Calculated properties

Within PBEsol ΔSCF on r²SCAN+rVV10 geometries, a Si atom (bonded to 3 H and N; one of 3 alike) of intact adsorbed trisilylamine on amorphous Al2O3 with 7.2 F per nm² (coverage 0.90 per nm²) (remark: not checked against measurements; one small patch, and a learned potential made the glass; the surface is metastable, as it has a lower form) is found to have a core-level Si 2p3/2 binding-energy shift (relative to Si bonded to 3 H and N in gaseous SiH3(NSi2H6)) of 0.67 eV.

Within r²SCAN ΔSCF on r²SCAN+rVV10 geometries, a Si atom (bonded to 4 Cl, and to Ir of the surface) of intact adsorbed SiCl4 on bare (111)-oriented iridium surface (coverage 0.98 per nm²) (remark: not checked against measurements; at best metastable, as a reacted form is lower) is found to have a core-level Si 2p3/2 binding-energy shift (relative to Si bonded to 4 Cl in gaseous SiCl4, after adding the adsorbate-free surface's work function) of -3.16 eV, an initial-state part of the Si 2p3/2 shift (relative to Si bonded to 4 Cl in gaseous SiCl4, after adding the adsorbate-free surface's work function) of -0.07 eV and a final-state (screening) part of the Si 2p3/2 shift (relative to Si bonded to 4 Cl in gaseous SiCl4, after adding the adsorbate-free surface's work function) of -3.09 eV.